First-principles data

We ran r2SCAN+U on KFeCr2O8 (C2/m) and found that its net magnetic moment μ is 0.00 Bohr magnetons per atom.
We ran optB86b-vdW on NdBiOSe₂ (P4/nmm) (remark: 4f levels left out) and found that its calculated band gap is 0.69 eV.
We ran r2SCAN meta-GGA on BaAgTiRuO₆ (P4mm) and found that its net magnetic moment μ is 0.00 Bohr magnetons per atom.
We ran r2SCAN meta-GGA on intermetallic CeGd₂Au₂ (Pbam) and found that its heat of formation is -0.66 eV/atom.
When Tl₃CdSbO₅ (C2/m) is calculated with r2SCAN+rVV10, the heat of formation is -1.19 eV/atom.
When LiVTe₂O₉ (P-1) is calculated with r2SCAN+U, the heat of formation is -1.53 eV/atom.
When ZnSi₂N₂Br₄ (P2₁) is calculated with r2SCAN meta-GGA, the heat of formation is -1.09 eV/atom.
We ran r2SCAN meta-GGA on lithium iron vanadium oxide (Li₂FeVO₄) (C222₁) and found that its net magnetic moment μ is 0.00 Bohr magnetons per atom.